tetragonal AlFeMn (P4/nmm) / PET-OMat-S (machine-learned potential) / elastic stiffness constant C<sub>44</sub>: 141.0 GPa / Poisson's ratio (Voigt–Reuss–Hill average): 0.256 / aggregate compressional wave velocity V<sub>P</sub>: 6.720 km/s / S-wave velocity of the polycrystalline material: 3.849 km/s / Debye temperature from elastic wave velocities: 559.8 K
tetragonal MgScSi<sub>2</sub> (P4/mmm) / MACE-MPA-0 (machine-learned potential) / elastic stiffness constant C<sub>44</sub>: 50.74 GPa / Poisson's ratio (Voigt–Reuss–Hill average): 0.254 / aggregate compressional wave velocity V<sub>P</sub>: 6.662 km/s / S-wave velocity of the polycrystalline material: 3.824 km/s / Debye temperature from elastic wave velocities: 492.3 K
rhombohedral Pb<sub>5</sub>SSe<sub>3</sub>Te (R3m) / PET-OMAD-S (machine-learned potential) / elastic stiffness constant C<sub>44</sub>: 42.02 GPa / Poisson's ratio (Voigt–Reuss–Hill average): 0.296 / aggregate compressional wave velocity V<sub>P</sub>: 3.061 km/s / S-wave velocity of the polycrystalline material: 1.648 km/s / Debye temperature from elastic wave velocities: 178.7 K
tetragonal AsCu<sub>2</sub>LaP (I4mm) / SevenNet-0 (machine-learned potential) (remark: doubtful: it relaxed to a cell whose proportions differ from the given one's by over 8%) / elastic stiffness constant C<sub>44</sub>: 16.49 GPa / Poisson's ratio (Voigt–Reuss–Hill average): 0.397 / aggregate compressional wave velocity V<sub>P</sub>: 4.055 km/s / S-wave velocity of the polycrystalline material: 1.673 km/s / Debye temperature from elastic wave velocities: 216.3 K
In2CuAsTe2 (I-4m2, #119) / vdW-DF2 / elastic stiffness constant C<sub>44</sub>: 22.06 GPa / Poisson's ratio (Voigt–Reuss–Hill average): 0.293 / aggregate compressional wave velocity V<sub>P</sub>: 3.295 km/s / S-wave velocity of the polycrystalline material: 1.784 km/s / Debye temperature from elastic wave velocities: 183.2 K
GaIn4As3Bi2 (R3m) / PET-MAD-S 1.6 (machine-learned potential) / elastic stiffness constant C<sub>44</sub>: 21.30 GPa / Poisson's ratio (Voigt–Reuss–Hill average): 0.289 / aggregate compressional wave velocity V<sub>P</sub>: 3.533 km/s / S-wave velocity of the polycrystalline material: 1.923 km/s / Debye temperature from elastic wave velocities: 203.4 K
tetragonal Al<sub>5</sub>AsSb<sub>4</sub> (I-4m2) / PET-MAD-S 1.6 (machine-learned potential) / elastic stiffness constant C<sub>44</sub>: 39.63 GPa / Poisson's ratio (Voigt–Reuss–Hill average): 0.265 / empirically predicted hardness H<sub>V</sub>: 4.498 GPa / aggregate compressional wave velocity V<sub>P</sub>: 4.764 km/s / S-wave velocity of the polycrystalline material: 2.692 km/s / Debye temperature from elastic wave velocities: 293.0 K
tetragonal tricalcium aluminate (I4/mmm) / MACE-MPA-0 (machine-learned potential) / elastic stiffness constant C<sub>44</sub>: 80.04 GPa / Poisson's ratio (Voigt–Reuss–Hill average): 0.261
Sr4PbTeSe4 (I4/m) / MACE-MPA-0 (machine-learned potential) / elastic stiffness constant C<sub>44</sub>: 20.17 GPa / maximum phonon frequency at Γ (simulation cell): 140.5 cm-1 / excess enthalpy over a mechanical mixture of I4/m Sr<sub>4</sub>PbSe<sub>5</sub> and I4/m Sr<sub>4</sub>PbTe<sub>5</sub>: 2.529 meV atom⁻¹ / Poisson's ratio (Voigt–Reuss–Hill average): 0.242 / aggregate compressional wave velocity V<sub>P</sub>: 3.848 km/s / S-wave velocity of the polycrystalline material: 2.244 km/s
AgTl3P2Se2 (P-4m2) / PBEsol / elastic stiffness constant C<sub>44</sub>: 23.81 GPa / Poisson's ratio (Voigt–Reuss–Hill average): 0.350 / aggregate compressional wave velocity V<sub>P</sub>: 3.260 km/s / S-wave velocity of the polycrystalline material: 1.565 km/s / Debye temperature from elastic wave velocities: 173.0 K
trigonal Bi<sub>2</sub>I<sub>2</sub>STe (P3m1) / PET-MAD-S 1.6+D3(BJ) (machine-learned potential) / elastic stiffness constant C<sub>44</sub>: 8.25 GPa / Poisson's ratio (Voigt–Reuss–Hill average): 0.270
L12 Ir<sub>3</sub>Ti (Pm-3m) / r2SCAN / elastic stiffness constant C<sub>44</sub>: 246.4 GPa / Poisson's ratio (Voigt–Reuss–Hill average): 0.257 / aggregate compressional wave velocity V<sub>P</sub>: 5.612 km/s / S-wave velocity of the polycrystalline material: 3.211 km/s / Debye temperature from elastic wave velocities: 437.1 K
Au2PdIn (I-4m2) / SevenNet-0 (machine-learned potential) / elastic stiffness constant C<sub>44</sub>: 15.30 GPa / Poisson's ratio (Voigt–Reuss–Hill average): 0.451 / aggregate compressional wave velocity V<sub>P</sub>: 3.204 km/s / S-wave velocity of the polycrystalline material: 0.956 km/s / Debye temperature from elastic wave velocities: 123.6 K
rhombohedral AsLi<sub>2</sub>NbO<sub>6</sub> (R-3) / SevenNet-0 (machine-learned potential) / elastic stiffness constant C<sub>44</sub>: 113.7 GPa / Poisson's ratio (Voigt–Reuss–Hill average): 0.226 / aggregate compressional wave velocity V<sub>P</sub>: 7.902 km/s / S-wave velocity of the polycrystalline material: 4.704 km/s / Debye temperature from elastic wave velocities: 719.2 K
CaSnSe2 (P4/mmm) / SevenNet-l3i5 (machine-learned potential) / elastic stiffness constant C<sub>44</sub>: 15.22 GPa / Poisson's ratio (Voigt–Reuss–Hill average): 0.282 / aggregate compressional wave velocity V<sub>P</sub>: 3.920 km/s / S-wave velocity of the polycrystalline material: 2.159 km/s / Debye temperature from elastic wave velocities: 238.0 K
KMg2BO3Cl2 (R32) / SevenNet-l3i5+D3(BJ) (machine-learned potential) / elastic stiffness constant C<sub>44</sub>: 5.55 GPa / maximum phonon frequency at Γ (simulation cell): 1228 cm-1 / Poisson's ratio (Voigt–Reuss–Hill average): 0.305 / aggregate compressional wave velocity V<sub>P</sub>: 4.802 km/s / S-wave velocity of the polycrystalline material: 2.542 km/s / Debye temperature from elastic wave velocities: 305.7 K